Simulation summary

We ran r2SCAN on the (433) twin boundary in β-Sn (remark: r2SCAN puts another bulk phase lower; a lower structure may exist; may depend on the cell's size; the boundary is a wide layer) and found that its shortest Sn-Sn distance is 2.89 Å.